Simulation summary

compound  symmetry  method  calculated E_g [eV]
LaAcAs₂  R3̄m, #166  HSE06  0.20